Computed values

crystal; space group; functional; result
Bi2 O9 Si3; P6_3/m, hexagonal; G₀W₀@r2SCAN (with r2SCAN's spin-orbit coupling added); "calculated spin-orbit-corrected G0W0 minimum direct gap 5.83 eV; smallest vertical gap minus band gap by single-shot GW including spin-orbit effects 0.00 eV"
ErGaO3; P63cm; r2SCAN; "shear modulus 85 GPa; E-modulus 221 GPa"
Fe13 Si2; P-1, triclinic; r2SCAN; bulk modulus K 171 GPa
Au1 In1 Sr1; Pnma, orthorhombic; r2SCAN+rVV10; "shear modulus 22 GPa; E-modulus 60 GPa"